Calculated properties

CdI2-type iridium ditelluride by optB88-vdW => magnetization M 0.00 μB per atom
Sr3AuSn3 (C2/m) by r2SCAN => magnetization M 0.00 μB per atom